Crystal & Symmetry & Case & observed & Method & Remark & Result \\
\hline
ScNbCo2Sb2 & R3m & Ti substituting for Sc, 1 in 4 & - & DFT (LDA) & - & energy of substitution 1.06 eV \\
NaLi$_3$Ta$_2$Nb$_2$O$_{12}$ & Cm, #8 & - & - & SevenNet-0+D3(BJ) (machine-learned potential) & - & average volume per atom 14.8 Å³ per atom \\
diamond cubic tin & - & - & C11 69 GPa (semiconducting form), C12 29.3 GPa (gray tin), C44 36.2 GPa (semiconducting form); Sn (I41/amd): shear modulus 19 GPa (single crystal), Young's modulus 55 GPa (298 K); Sn (beta (white tin), I41/amd): Poisson's ratio 0.33 & PET-MAD-S 1.6 (machine-learned potential) & - & VRH shear modulus G 19.09 GPa; modulus of elasticity (Hill average) 49.08 GPa; elastic stiffness c11 54.60 GPa; elastic stiffness c12 29.80 GPa; elastic stiffness c44 25.51 GPa; Poisson's ratio (Hill) 0.285 \\
orthorhombic lithium magnesium nitride & - & (001) surface, 10.0 Å slab & - & DFT-PBEsol & - & surface energy per unit area 1.87 J/m2 \\
Sc$_3$Al$_2$InN$_6$ & Pmm2, #25 & - & - & DFT-PBEsol & - & direction-averaged hole mass m$_h$ (harmonic mean) 0.458 m_0; VRH shear modulus G 141.7 GPa; modulus of elasticity (Hill average) 348.4 GPa; highest Γ-point phonon frequency of the simulation cell 713.3 1/cm; ΔH$_{mix}$ relative to ScInN$_2$ (Pmm2) and ScAlN$_2$ (Pmm2) 31.90 meV/atom; Poisson's ratio (Hill) 0.230 \\
YGaAlN$_3$ & P2$_1$, #4 & (100) surface, 15.3 Å slab & - & HSE06@PBE & - & conduction band minimum below the vacuum level 1.56 eV \\
Co2GeSi & P21 & (100) surface, 4.5 Å film & - & DFT-PBEsol & - & mean nearest-neighbour (NN) spacing 2.319 Å; film thickness (nucleus to nucleus) 3.084 Å; shortest interatomic distance d$_{min}$ 2.274 Å \\
β-sodium disulfide & - & neutral Na monovacancy ($\mathrm{V_{Na}}$) (site 2 of 2), +1% biaxial (0001) strain, 32-atom supercell, Na-rich conditions & - & MACE-MPA-0 (machine-learned potential) & - & formation energy E$_f$ 1.84 eV \\
PdNiGe$_2$ & Pmm2, #25 & (110) surface, 4.8 Å slab & - & DFT-r2SCAN & doubtful & density of states within about 0.2 eV of the Fermi energy 0.312 states/eV per atom \\
MgCdSn$_2$O$_6$ & R3, #146 & neutral Mg monovacancy ($\mathrm{V_{Mg}}$), 40 atoms per supercell & - & DFT-PBE & - & total spin magnetic moment of the cell 2 μ_B; maximum local spin moment 0.136 μ_B \\
Mg$_2$GeZnO$_4$ & P2/m, #10 & - & - & RPBE & doubtful & electron effective mass 0.61 m_0 \\
ZrTiSi$_4$ & F222, #22 & (110) surface, 6.4 Å slab & - & DFT-PBE & - & surface energy per unit area 1.95 J/m2 \\
LiCu$_3$In$_2$ & P$\bar{3}$m1, #164 & Ag on the Cu site ($\mathrm{Ag_{Cu}}$) (site 1 of 4), dopant: Ag, 16.7% & - & DFT-r2SCAN & - & density of states within about 0.4 eV of the Fermi energy 0.366 states/eV per atom \\
1T-hafnium diselenide & - & - & - & PBE+D3(BJ) & - & average volume per atom 24.2 Å³ per atom \\
AlGa3P3As & Amm2 & - & - & DFT-PBEsol & - & average volume per atom 20.9 Å³ per atom \\
As2SSe2 & Cm & - & - & PBE+D3(BJ) & - & direction-averaged hole mass m$_h$ (harmonic mean) 0.344 m_0 \\
SnZrO$_4$ & - & free-standing 2D crystal & - & optB88-vdW & - & electron effective mass 0.35 m_0 \\
Ba$_2$CaB$_2$O$_6$ & C2/m, #12 & (100) surface, 4.2 Å slab & - & HSE06@PBE & - & conduction band minimum below the vacuum level 1.18 eV \\
Hf2Ti2CN & Pm & V substituting for Hf (next to 2 C and 1 N), 25% V & - & TPSS & - & density of states within about 0.4 eV of the Fermi energy 0.526 states/eV per atom \\
SiGe & Pmma, #51 & - & - & DFT-r2SCAN & - & average volume per atom 21.4 Å³ per atom \\
SnCuO$_2$ & P4mm, #99 & free-standing 2D crystal, 1-layer & - & DFT (LDA) & - & cleavage energy 0.43 J/m2 \\
B27 titanium monosilicide & - & (010) surface, 3.6 Å slab & - & DFT (LDA) & - & WF 4.51 eV \\
InGaZnO$_4$ (IGZO) & R3m, #160 & (11$\bar{2}$0) surface, 6.6 Å slab & - & DFT-HSE06 & - & ionization potential 7.34 eV \\
B20 NiSi & P213 & (001) surface, 8.9 Å film & - & DFT (LDA) & doubtful: it includes the strain energy of another functional's geometry & surface energy per unit area 1.36 J/m2 \\